Computed values

| compound | symmetry | case | theory | result |
|---|---|---|---|---|
| TaW | - | (100) thin film, approximately 11 Å thick, with Mo on the outermost Ta sites | LDA | density of states within about 0.2 eV of the Fermi energy 1.233 states/eV per atom |
| monoclinic trinickel tetraselenide(001) surface | - | film thickness 15.8 Å | PW91 | density of states within about 0.2 eV of the Fermi energy 0.706 states/eV per atom |
| tetragonal Hf₂Au(001) surface | I4/mmm | film thickness 11.5 Å | PW91 | density of states within about 0.2 eV of the Fermi energy 1.385 states/eV per atom |
| monoclinic Rh₃Ni₂(100) surface | C2/m | film thickness 3.8 Å | PBE | density of states within about 0.2 eV of the Fermi energy 1.952 states/eV per atom; spin polarisation of the electronic states near the Fermi level -40.69 %; highest spin moment of any atom 0.839 μB |
| NbSiAs | - | (100) thin film, approximately 10 Å thick, with Sn on the outermost As sites | PBEsol | density of states within about 0.2 eV of the Fermi energy 0.501 states/eV per atom |
| ullmannite-type NiSbSe(001) surface | - | film thickness 12.1 Å | WC | density of states within about 0.2 eV of the Fermi energy 0.466 states/eV per atom |
| TaW2C3 | P-6m2 | (11-20) surface, 8.8 Å film | PBEsol | density of states within about 0.2 eV of the Fermi energy 0.523 states/eV per atom |
| cubic PbGe(110) surface | F4̄3m | film thickness 18.2 Å | PBE | density of states within about 0.2 eV of the Fermi energy 0.240 states/eV per atom |
| Ta2WCN2 | Amm2 | (010) surface, 13.2 Å film | PBEsol | density of states within about 0.2 eV of the Fermi energy 0.334 states/eV per atom |
| Si3C2Ge | P3m1 | - | LDA | density of states within about 0.2 eV of the Fermi energy 0.176 states/eV per atom |
| 4Hc-tantalum(IV) selenide | P6₃mc | 2D sheet, N = 4 layers | rev-vdW-DF2 | density of states within about 0.2 eV of the Fermi energy 0.777 states/eV per atom |
| monoclinic TiTaGe₂Si₂(100) surface | C2 | film thickness 6.5 Å | PBE | density of states within about 0.2 eV of the Fermi energy 0.578 states/eV per atom |
| RhNiAl2 | P4/mmm | - | LDA | density of states within about 0.2 eV of the Fermi energy 0.438 states/eV per atom; mean Fermi velocity ⟨vF⟩ 4.534 10⁵ m/s |
| Pt2Mo-type VNi2 | Immm | (001) surface, 11.3 Å film | PBEsol | density of states within about 0.2 eV of the Fermi energy 1.192 states/eV per atom |
| orthorhombic PdNi₂ | Immm | - | BLYP | density of states within about 0.2 eV of the Fermi energy 1.677 states/eV per atom; mean Fermi velocity ⟨vF⟩ 2.323 10⁵ m/s; spin polarisation of the electronic states near the Fermi level -83.24 %; highest spin moment of any atom 0.738 μB |
| tetragonal Nb₂Cr₂CN | P4mm | - | PBE | density of states within about 0.2 eV of the Fermi energy 0.393 states/eV per atom |